First-principles data

r2SCAN with HSE06 band edges gives As on S's site in skutterudite Co2Ge3S3 (space group R-3) (site 18f at 0.05 0.45 0.1) a transition level above valence band (0/-1) of 0.01 eV and a transition level below conduction band (0/-1) of 1.18 eV.

r2SCAN+rVV10 predicts that the Sc5Sb4Te(011) surface (space group Immm, orthorhombic) (top layer half a plane of Te, then Sc) has an outer atoms move out from slab middle (Te) of 0.18 Å.

HSE06 hybrid DFT predicts that the Cu2CdGeSe3S(010) surface (space group Cm, monoclinic) (top layer half a plane of CuSe, then CuSe, from the bulk band edges) has an ionization potential of 5.97 eV.

r2SCAN with HSE06 band edges predicts that an O vacancy defect in Al2MoO6 (space group P4_2/mnm, tetragonal) (crystallographic position 8j, x/a = 0.3, y/b = 0.3, z/c = 0.33) (remark: further charges may be stable) has a unpaired electrons (charge +2) of 0.00 and a unpaired electrons (charge +1) of 1.

HSE06 hybrid DFT predicts that the Mg–Mg complex (Mg_Al–Mg_Al) in rhombohedral LaAlO3 (space group R-3c, rhombohedral) (remark: the host may rearrange around Mg_Al–Mg_Al(0)) has a net spin moment (charge 0) of 0 μB.

r2SCAN meta-GGA gives the CeRhSi3(101) surface (space group I4mm, tetragonal) (top layer half a plane of Ce, then Si) a work function of 2.85 eV.

HSE06 hybrid DFT gives a Si vacancy defect in MgSi2B12 (space group Pnma, orthorhombic) (4c site (0.08, 0.25, 0.87)) a transition level above valence band (+2/0) of 0.55 eV, a transition level below conduction band (+2/0) of 2.09 eV, a transition level above valence band (0/-1) of 1.17 eV, a transition level below conduction band (0/-1) of 1.47 eV, a transition level above valence band (-1/-2) of 1.79 eV and a transition level below conduction band (-1/-2) of 0.84 eV.

r2SCAN meta-GGA predicts that the RbHg2(011) surface (space group Imma, orthorhombic) (top layer Rb, then Hg) has a work function of 2.23 eV.

r2SCAN with HSE06 band edges predicts that substitutional Pm on the Ag site in Ba4AgAuO6 (space group Cmcm, orthorhombic) has a unpaired electrons outside 4f shells (charge +2) of 0.00, a unpaired electrons outside 4f shells (charge +1) of 1 and a unpaired electrons outside 4f shells (charge 0) of 0.00.

HSE06 hybrid DFT gives NaP15 (space group P-1) a computed layer band gap of 2.14 eV.

r2SCAN+U predicts that the (110) surface of Sr2MnO4 (space group I4/mmm) (ending in half a plane of O over Sr2MnO2) has a surface energy of 1.15 J/m².

r2SCAN meta-GGA gives the (112) surface of Ca5Ge3 (space group I4/mcm) (ending in 2 Ca over Ca) a work function of 2.37 eV.

r2SCAN meta-GGA predicts that CuHg2GaS4 (space group I-4, tetragonal) has a volume of 22.0 Å³ per atom.

r2SCAN+rVV10 predicts that 1T-TiTe2 has a nearest neighbours (Ti–Te) of 2.77 Å.

HSE06 hybrid DFT gives the Mg3Se2S(010) surface (space group Cc, monoclinic) (top layer Mg2Se2, then Mg2SeS, from the bulk band edges) an ionization potential of 6.93 eV.

r2SCAN+rVV10 with HSE06 band edges predicts that substitutional Cl on the O site in Cs2O2 (space group Immm, orthorhombic) has an emission width at 300 K (electron capture at charge 0) of 0.54 eV.